crystal; space group; method; average volume per atom [A^3/atom]
Sc2Ru3Ga; Cmmm, No. 65; HSE12s; 15.1
Laves phase CsBi2; Fd-3m, No. 227; r²SCAN; 39.1